DFT results

TaRe2Ga [P4/mmm, tetragonal] was studied in PET-OMat-S (machine-learned potential), where its Hill shear modulus equals 82.81 GPa, its Young's modulus (Voigt–Reuss–Hill average) equals 223.2 GPa, its c11 equals 361.3 GPa, its c12 equals 156.2 GPa, its c13 equals 210.6 GPa and its c33 equals 323.3 GPa.
Within PET-OMAD-S (machine-learned potential), In2Al3N4P [I-4m2] is found to have a Hill shear modulus of 31.94 GPa, a Young's modulus (Voigt–Reuss–Hill average) of 89.21 GPa, a c11 of 220.4 GPa, a c12 of 92.69 GPa, a c13 of 123.6 GPa and a c33 of 173.3 GPa.
Within SOGGA, Pb5SnSe3S3 [P4/mmm] is found to have a Hill shear modulus of 30.56 GPa, a Young's modulus (Voigt–Reuss–Hill average) of 78.15 GPa, a c11 of 98.63 GPa, a c12 of 65.48 GPa, a c13 of 12.88 GPa and a c33 of 149.5 GPa.
Y3Ni2AgAl3 [P-62m] was studied in SevenNet-0 (machine-learned potential), where its Hill shear modulus equals 18.37 GPa, its Young's modulus (Voigt–Reuss–Hill average) equals 51.28 GPa, its c11 equals 106.6 GPa, its c12 equals 63.70 GPa, its c13 equals 76.87 GPa and its c33 equals 88.23 GPa.
Within MACE-MPA-0 (machine-learned potential), BaAu2Si [P63/mmc, hexagonal] is found to have a Hill shear modulus of 16.36 GPa, a Young's modulus (Voigt–Reuss–Hill average) of 44.32 GPa, a c11 of 90.26 GPa, a c12 of 54.44 GPa, a c13 of 35.75 GPa and a c33 of 53.15 GPa.
Fe4IrCoSi2 [P-4m2, tetragonal] was studied in PET-OMat-S (machine-learned potential), where its Hill shear modulus equals 89.60 GPa, its Young's modulus (Voigt–Reuss–Hill average) equals 236.9 GPa, its c11 equals 359.7 GPa, its c12 equals 122.7 GPa, its c13 equals 182.6 GPa and its c33 equals 304.1 GPa.
Sn4BiAs2 [P1, triclinic] was studied in PET-OMat-S (machine-learned potential), where its Hill shear modulus equals 8.13 GPa, its Young's modulus (Voigt–Reuss–Hill average) equals 22.34 GPa, its ν (Hill average) equals 0.374, its polycrystalline longitudinal sound velocity equals 2.545 km/s, its isotropic aggregate VS equals 1.142 km/s and its elastic Debye temperature θD equals 121.1 K.
Within MACE-MPA-0 (machine-learned potential), CuSbSe [Pmn21, orthorhombic] is found to have a Hill shear modulus of 17.88 GPa, a Young's modulus (Voigt–Reuss–Hill average) of 48.72 GPa, a ν (Hill average) of 0.362, a polycrystalline longitudinal sound velocity of 3.508 km/s, an isotropic aggregate VS of 1.630 km/s and an elastic Debye temperature θD of 195.8 K.
Within PET-OMat-S (machine-learned potential), IrCu2Ni [I4/mmm] is found to have a Hill shear modulus of 59.13 GPa, a Young's modulus (Voigt–Reuss–Hill average) of 160.8 GPa, a c11 of 233.5 GPa, a c12 of 180.3 GPa, a c13 of 165.5 GPa and a c33 of 234.6 GPa.
SrGd2NiO5 [Immm] was studied in PET-OMat-S (machine-learned potential), where its Hill shear modulus equals 54.92 GPa, its Young's modulus (Voigt–Reuss–Hill average) equals 143.8 GPa, its ν (Hill average) equals 0.309, its polycrystalline longitudinal sound velocity equals 5.271 km/s, its isotropic aggregate VS equals 2.772 km/s and its elastic Debye temperature θD equals 383.3 K.
MnTa2Se4 [C2/m, monoclinic] was studied in PET-OMat-S (machine-learned potential), where its Hill shear modulus equals 38.30 GPa, its Young's modulus (Voigt–Reuss–Hill average) equals 96.45 GPa, its ν (Hill average) equals 0.259, its polycrystalline longitudinal sound velocity equals 3.693 km/s, its isotropic aggregate VS equals 2.106 km/s and its elastic Debye temperature θD equals 256.2 K.
Ta3CdN [Cmcm, orthorhombic] was studied in MACE-MPA-0 (machine-learned potential), where its Hill shear modulus equals 49.12 GPa, its Young's modulus (Voigt–Reuss–Hill average) equals 135.5 GPa, its ν (Hill average) equals 0.379, its polycrystalline longitudinal sound velocity equals 4.216 km/s, its isotropic aggregate VS equals 1.861 km/s and its elastic Debye temperature θD equals 249.9 K.